| Compound | Theory | Remark | Result |
|---|---|---|---|
| h-BN (monolayer, free-standing), defect: N_B | DFT-HSE06 | - | most stable charge with Fermi level in mid gap 0.00 e; highest stable charge 1 e; lowest stable charge 0.00 e |
| Cr on Se's site in free-standing monolayer 2H-WSe2 | DFT-HSE06 | - | most stable charge with Fermi level in mid gap 0.00 e; highest stable charge 1 e; lowest stable charge -1 e |
| an adatom of Li on free-standing monolayer 2H-MoSe2 | r2SCAN+rVV10 | - | most stable charge with Fermi level in mid gap 1 e |
| cobalt atom replacing sulfur in a free-standing 2H-MoS2 monolayer | r2SCAN+rVV10 | - | most stable charge with Fermi level in mid gap 0.00 e |
| H-adatom-decorated Co_W in isolated 1L 2H-WS2 | r2SCAN+rVV10 | - | most stable charge with Fermi level in mid gap 0.00 e |
| Au adatom, Se side, on free-standing monolayer Janus 2H-WSSe | rev-vdW-DF2 | - | most stable charge with Fermi level in mid gap 0.00 e |
| Bi on Se's site in free-standing monolayer SnSe (puckered) | dielectric-dependent range-separated hybrid r2SCAN | - | most stable charge with Fermi level in mid gap -1 e; highest stable charge 2 e; lowest stable charge -1 e |
| CH at an tellurium site in freestanding monolayer 2H-MoTe2 | rev-vdW-DF2 | - | most stable charge with Fermi level in mid gap -1 e |
| P_S in free-standing monolayer Janus 2H-MoSSe | DFT-HSE06 | - | most stable charge with Fermi level in mid gap -1 e; highest stable charge 0.00 e; lowest stable charge -1 e |
| W on an outer site of N in free-standing monolayer WSi2N4 | r2SCAN+rVV10 | - | most stable charge with Fermi level in mid gap 0.00 e |
| Se-substitutional Zr in freestanding ML 1T-ZrSe2 | rev-vdW-DF2 | a further charge may be stable | most stable charge with Fermi level in mid gap 1 e |
| Sn-substitutional Al in freestanding ML 1T-SnS2 | DFT-HSE06 | - | most stable charge with Fermi level in mid gap -1 e; highest stable charge 1 e; lowest stable charge -1 e |